First-principles data

ScFeCl6, sheet by MACE-MPA-0 (machine-learned potential) (remark: doubtful: the cell and its end members may not have kept one structure) -> mixing energy relative to isostructural ScCl3 and FeCl3 sheets 22.49 meV per atom